Simulation summary

r2SCAN+rVV10 run on a (111) superlattice of perovskite CaTiO3 and CaZrO3, 1 and 1 cation planes in turn, stress-free, space group P21/c (remark: not checked against measurements) finished: fraction of O character at the top of the valence band = 0.96, Ti weight at the conduction band minimum (CBM) = 0.76, Zr weight at the conduction band minimum (CBM) = 0.16, O weight at the conduction band minimum (CBM) = 0.05
r2SCAN+rVV10 run on BaTiO3 (perovskite, 8 f.u. cell, 4 Ca in place of Ba, 4 Hf in place of Ti), one SQS realization, zero-stress geometry, s.g. P1 (remark: not checked against measurements) finished: fraction of O character at the top of the valence band = 0.97, Ti weight at the conduction band minimum (CBM) = 0.84, Hf weight at the conduction band minimum (CBM) = 0.07, O weight at the conduction band minimum (CBM) = 0.07